Simulation summary

compound	symmetry	system	method	remark	result
zinc-blende gallium arsenide	-	interstitial ruthenium atom, charge +2, atom: As with 4 Ga at 2.49 to 2.50 Å and 1 Ru at 2.80 Å, 2.8 Å from the defect	r2SCAN ΔSCF	such values missed their lab check; one k-point can split like atoms by about 0.3 eV	ΔBE(As 3d) vs. defect-free bulk 0.62 eV; initial-state contribution to the As 3d core-level shift relative to the perfect crystal 0.73 eV; core-hole screening component of the arsenic 3d XPS chemical shift vs. the defect-free crystal -0.11 eV
silicon-I	-	substitutional arsenic next to substitutional carbon, charge -1, atom: As with 3 Si at 2.38 to 2.39 Å and 1 C at 3.02 Å, part of the defect	HSE06 ΔSCF on r2SCAN geometries	such values missed their lab check; one k-point can split like atoms by about 0.3 eV	As 3d binding energy minus that of arsenic substituting for silicon in charge state +1 -1.64 eV
4H-silicon carbide	-	arsenic replacing silicon next to nitrogen replacing carbon, 4H polytype, charge 0, on the Si site with 4 C at 1.88 to 1.89 Å and the C site with 4 Si at 1.88 to 1.90 Å, atom: As with 3 C at 1.96 to 1.98 Å, part of the defect	HSE06 ΔSCF on r2SCAN geometries	such values missed their lab check	As 3d binding energy minus that of arsenic substituting for silicon in charge state +1 -2.18 eV
(110) GaAs capped with HfO2	-	As atom (bonded to 1 H at 1.51 Å and 3 Ga at 2.44 to 2.52 Å; 1.3 Å into the GaAs from the interface) in a stack	PBEsol ΔSCF on HSE06 geometries	atoms' shifts narrowly missed their lab check; one small model of the interface	As 3d binding energy shift relative to the average inside the GaAs layer 0.54 eV; As 3d BE shift due to initial-state effects, relative to the average BE inside the GaAs 0.29 eV; final-state screening component of the As 3d XPS shift from the mean line in the bulk-like region of the GaAs 0.25 eV
Al2O3 on the cation-terminated In0.5Ga0.5As(001) surface	-	As atom (bonded to 2 Ga at 2.44 to 2.48 Å and 2 In at 2.60 to 2.64 Å; 2.1 Å into the In0.5Ga0.5As from the interface) in a stack	r2SCAN ΔSCF on HSE06 geometries	atoms' shifts narrowly missed their lab check; one small model of the interface; the alloy is an ordered stand-in	As 3d binding energy shift relative to the average inside the In0.5Ga0.5As layer -0.29 eV
fully strained Al0.25Ga0.75As on (001) GaAs	-	As atom (bonded to 1 Al at 2.45 Å and 3 Ga at 2.46 Å; 7.8 Å into the Al0.25Ga0.75As from the interface) in a stack	r2SCAN ΔSCF on HSE06 geometries	atoms' shifts narrowly missed their lab check; one small model of the interface; the alloy is an ordered stand-in; includes this model's interface dipole	As 3d binding energy shift relative to the average inside the GaAs layer -0.03 eV
zinc-blende AlAs	F-43m	Si on Al's site, charge +1, atom: As with 1 Si at 2.40 Å and 3 Al at 2.50 Å, 2.4 Å from the defect	r2SCAN ΔSCF	such values missed their lab check	ΔBE(As 3d) vs. defect-free bulk 0.76 eV; initial-state contribution to the As 3d core-level shift relative to the perfect crystal 0.83 eV; core-hole screening component of the arsenic 3d XPS chemical shift vs. the defect-free crystal -0.07 eV
alpha-Al2O3	R-3c	As on Al's site, charge -2, atom: As with 3 O at 2.00 Å, part of the defect	HSE06 ΔSCF on r2SCAN geometries	such values missed their lab check	As 3d binding energy minus that of arsenic substituting for aluminum in charge state +2 -6.22 eV
wurtzite gallium nitride	-	arsenic replacing nitrogen next to an interstitial hydrogen atom, charge +1, atom: As with 4 Ga at 2.27 to 2.28 Å, part of the defect	PBEsol ΔSCF on r2SCAN geometries	such values missed their lab check	As 3d binding energy minus that of arsenic substituting for gallium in charge state +2 -3.98 eV
argutite (germania)	-	arsenic replacing germanium, charge -1, atom: As with 6 O at 2.02 to 2.03 Å, part of the defect	PBEsol ΔSCF on r2SCAN geometries	such values missed their lab check	As 3d binding energy minus that of arsenic substituting for germanium in charge state +1 -2.70 eV
alpha-germanium	-	substitutional arsenic next to an interstitial fluorine atom, at the measured lattice, charge 0, atom: As with 4 Ge at 2.48 to 2.67 Å, part of the defect	r2SCAN ΔSCF	such values missed their lab check; one k-point can split like atoms by about 0.3 eV	As 3d binding energy minus that of arsenic substituting for germanium in charge state +1 -0.55 eV; initial-state term of ΔEB(As 3d) (reference: As on the Ge site, defect charge +1) -0.56 eV; As 3d XPS shift due to final-state effects (referenced to arsenic substituting for germanium in the +1 charge state) 0.01 eV
alpha-quartz silica	P3_221, #154	arsenic replacing silicon next to tin replacing silicon, charge +1, atom: As with 4 O at 1.67 to 1.69 Å, part of the defect	r2SCAN ΔSCF	such values missed their lab check	As 3d binding energy minus that of arsenic substituting for silicon in charge state +1 -0.31 eV; initial-state term of ΔEB(As 3d) (reference: As on the Si site, defect charge +1) -0.28 eV; As 3d XPS shift due to final-state effects (referenced to arsenic substituting for silicon in the +1 charge state) -0.03 eV
cubic boron arsenide	-	vacancy on the boron sublattice next to an interstitial hydrogen atom, charge -2, atom: As with 3 B at 2.07 Å, 2.0 Å from the defect	PBEsol ΔSCF on r2SCAN geometries	such values missed their lab check	ΔBE(As 3d) vs. defect-free bulk -2.02 eV
CuAu-I ordered In0.5Ga0.5As	P-4m2, #115	silicon replacing indium, In and Ga in alternate (001) planes (the real alloy is mostly random), charge +1, atom: As with 1 Si at 2.41 Å, 2 Ga at 2.55 Å and 1 In at 2.67 Å, 2.4 Å from the defect	PBEsol ΔSCF on r2SCAN geometries	such values missed their lab check; one k-point can split like atoms by about 0.3 eV	ΔBE(As 3d) vs. defect-free bulk 0.55 eV
fully strained In0.5Ga0.5As on (001) InP	-	As atom (bonded to 2 Ga at 2.49 Å and 2 In at 2.62 Å; 9.6 Å into the In0.5Ga0.5As from the interface) in a stack	PBEsol ΔSCF on HSE06 geometries	atoms' shifts narrowly missed their lab check; one small model of the interface; the alloy is an ordered stand-in	As 3d binding energy shift relative to the average inside the In0.5Ga0.5As layer 0.00 eV; As 3d BE shift due to initial-state effects, relative to the average BE inside the In0.5Ga0.5As 0.00 eV; final-state screening component of the As 3d XPS shift from the mean line in the bulk-like region of the In0.5Ga0.5As 0.00 eV
HfO2 on indium-terminated (001) InAs	-	As atom (bonded to 4 In at 2.61 to 2.89 Å; 1.9 Å into the InAs from the interface) in a stack	r2SCAN ΔSCF on HSE06 geometries	atoms' shifts narrowly missed their lab check; one small model of the interface	As 3d binding energy shift relative to the average inside the InAs layer -0.13 eV
C	Fd-3m	As on C's site next to a vacancy of C, charge -1, atom: As with 6 C at 1.99 Å, part of the defect	r2SCAN ΔSCF	such values missed their lab check	As 3d binding energy minus that of arsenic substituting for carbon in charge state +1 -3.18 eV; initial-state term of ΔEB(As 3d) (reference: As on the C site, defect charge +1) -2.79 eV; As 3d XPS shift due to final-state effects (referenced to arsenic substituting for carbon in the +1 charge state) -0.39 eV
fully strained In0.5Ga0.5P on (001) GaAs	-	As atom (bonded to 4 Ga at 2.45 to 2.46 Å; 7.7 Å into the GaAs from the interface) in a stack	r2SCAN ΔSCF on HSE06 geometries	atoms' shifts narrowly missed their lab check; one small model of the interface; the alloy is an ordered stand-in	As 3d binding energy shift relative to the average inside the GaAs layer 0.00 eV
monoclinic ZrO2	P21/c	As on O's site, charge -1, on the O site with 3 Zr at 2.05 to 2.16 Å, atom: As with 5 Zr at 2.46 to 3.08 Å and 8 O at 2.75 to 3.11 Å, part of the defect	HSE06 ΔSCF on r2SCAN geometries	such values missed their lab check	As 3d binding energy minus that of arsenic substituting for zirconium in charge state +1 -6.42 eV
pseudomorphic In0.5Al0.5As on In0.5Ga0.5As(001)	-	As atom (bonded to 1 Al at 2.48 Å, 1 Ga at 2.49 Å and 2 In at 2.62 Å; 0.7 Å into the In0.5Ga0.5As from the interface) in a stack	r2SCAN ΔSCF on HSE06 geometries	atoms' shifts narrowly missed their lab check; one small model of the interface; the alloy is an ordered stand-in	As 3d binding energy shift relative to the average inside the In0.5Ga0.5As layer -0.04 eV